Q: What does PBE give for neutral Cu in an interstitial position in monoclinic SnSi3O8 [C2, #5] (supercell size: 24 atoms)?
A: The maximum host-atom displacement is 0.834 angstrom.

Q: What does PBEsol give for a neutral S interstitial in tetragonal lithium sulphide [I4/mmm, #139] (biaxial ε∥ = -1% on (001), 48 atoms/cell)?
A: The maximum host-atom displacement is 1.031 angstrom.

Task: estimate the r2SCAN result for a neutral Sc interstitial in monoclinic ScInSi2O7 [C2, #5] (supercell size: 33 atoms).
Answer: maximum host-atom displacement 0.864 angstrom

Q: What does PBEsol give for a neutral Ge interstitial in monoclinic Sn2GeSiO8 [C2, #5] (supercell size: 24 atoms)?
A: The maximum host-atom displacement is 0.805 angstrom.

Q: What does r2SCAN give for a neutral O interstitial in tetragonal thorium orthosilicate [I4_1/amd, #141] (supercell size: 36 atoms)?
A: The maximum host-atom displacement is 0.510 angstrom.

Q: What does PBE give for a neutral Mg interstitial in orthorhombic MgSiN2 [Pna21] (32-atom cell)?
A: The maximum host-atom displacement is 1.574 angstrom.

Q: What does r2SCAN give for a neutral H interstitial in HfTaNbC3 [P3m1] (24-atom cell)?
A: The maximum host-atom displacement is 0.177 angstrom.

Task: estimate the r2SCAN result for neutral B in an interstitial position in rhombohedral HfZr2TiN4 [R3m, #160] (supercell size: 32 atoms).
Answer: maximum host-atom displacement 0.492 angstrom

Q: What does PBE give for neutral F in an interstitial position in rutile-type silicon dioxide (biaxial ε∥ = +1.2% on (001), 24 atoms/cell)?
A: The maximum host-atom displacement is 0.568 angstrom.

Q: What does PBEsol give for a neutral F interstitial in Li2HfMoO6 [R3] (40-atom cell)?
A: The maximum host-atom displacement is 1.672 angstrom.

Task: estimate the r2SCAN result for neutral Li in an interstitial position in monoclinic Cd5S2SeTe2 [Cm, #8] (supercell size: 30 atoms).
Answer: maximum host-atom displacement 0.186 angstrom

Q: What does PBEsol give for a neutral Si interstitial in orthorhombic Mg6SiGe2 [Immm, #71] (supercell size: 36 atoms)?
A: The maximum host-atom displacement is 0.117 angstrom.